Compound & Space group & Functional & ΔEf [eV atom⁻¹] & expt. \\
\hline
Ca₂MnMoO₆ & R3, #146 & r2SCAN & -2.66 & - \\
CsBeNbO4 & P63 & r2SCAN & -2.74 & - \\
Ba₂Pt₂Sn & Fdd2, #43 & r2SCAN & -0.89 & - \\
Mn3FeO4 & I222 & r²SCAN+U & -1.81 & - \\
CrB-type yttrium monosilicide & Cmcm, #63 & r2SCAN & -0.90 & formation enthalpy -135 kJ/mol (298 K) \\
SrCoGe₂O₆ & P6₃, #173 & r²SCAN+U & -2.12 & - \\
Y₂NiPbP & P6₃/mmc, #194 & r2SCAN & -1.04 & - \\
Rb₂PbTa₂O₇ & Fmm2, #42 & r2SCAN & -2.59 & - \\